| Formula | Symmetry | System | Functional | Result |
|---|---|---|---|---|
| Ti₂Cu(100) slab | No. 139 | t_film = 4.3 Å | r²SCAN | average DOS within approximately ±0.2 eV of the Fermi level 1.312 states/eV per atom |
| TiW(100) slab | No. 65 | t_film = 6.3 Å | GGA-PBEsol | surface formation energy 3.01 J/m² |